{"compound": "CrTc₂O₂F₇", "space_group": "C2/c, No. 15", "method": "r2SCAN+U", "heat of formation [eV atom⁻¹]": -2.46}
{"compound": "BaMnRuH₆", "space_group": "Cc, No. 9", "method": "r2SCAN", "heat of formation [eV atom⁻¹]": -0.40}
{"compound": "CuGaO", "space_group": "I4/mmm, No. 139", "method": "r2SCAN", "heat of formation [eV atom⁻¹]": -0.43}
{"compound": "ZnW₂O₅", "space_group": "Cmmm, No. 65", "method": "r2SCAN", "heat of formation [eV atom⁻¹]": -1.63}
{"compound": "PbIrO₄", "space_group": "P1, No. 1", "method": "r2SCAN", "heat of formation [eV atom⁻¹]": -0.91}
{"compound": "Ba₂La₂NiAs₄", "space_group": "Ibam, No. 72", "method": "r2SCAN", "heat of formation [eV atom⁻¹]": -1.26}
{"compound": "Zn₂N", "space_group": "R3̄m, No. 166", "method": "r2SCAN", "heat of formation [eV atom⁻¹]": 0.14}
{"compound": "As₁₆O₄₁", "space_group": "C2, No. 5", "method": "r2SCAN", "heat of formation [eV atom⁻¹]": -1.13}
{"compound": "NiAl₆", "space_group": "P2/m, No. 10", "system": "spin polarization neglected", "method": "r2SCAN", "heat of formation [eV atom⁻¹]": -0.17}
{"compound": "ordered CaMg₀.₅Zn₀.₅AsCl", "space_group": "P3m1, No. 156", "method": "HSE06", "heat of formation [eV atom⁻¹]": -1.53}
{"compound": "GeTeSe", "space_group": "C2/c, No. 15", "method": "r2SCAN+rVV10", "heat of formation [eV atom⁻¹]": -0.16}
{"compound": "YCoMnF₇", "space_group": "P2₁/c, No. 14", "method": "r2SCAN+U", "heat of formation [eV atom⁻¹]": -3.38}